Simulation summary

* amorphous InGaZnO4, O atom (neighbours Ga at 1.80 Å (which has 4 O), Zn at 1.86 Å (4 O), Zn at 1.94 Å (4 O); 2.52 Å from the defect) at an O vacancy (charge +2; the missing O was bonded to 1 In, 1 Ga and 1 Zn; nearest metals In at 1.7 Å, Zn at 2.1 Å, Zn at 3.0 Å, Ga at 3.1 Å and Ga at 3.4 Å), 1 eV broadening, energies calibrated against the measured ZnO peak: r2SCAN with a full core hole (remark: such values missed their lab check; a learned potential made the glass; includes a lasting rearrangement of the glass) onset of the O K-edge absorption (where the cross-section reaches 0.25 Mb) 532.25 eV, centroid of the O K-edge absorption (over 528 to 548 eV) 538.74 eV, peak energy of the O K-edge absorption (1st of 4 peaks) 535.2 eV, peak energy of the O K-edge absorption (2nd of 4 peaks) 536.7 eV, peak energy of the O K-edge absorption (3rd of 4 peaks) 542.1 eV, peak energy of the O K-edge absorption (4th of 4 peaks) 546.6 eV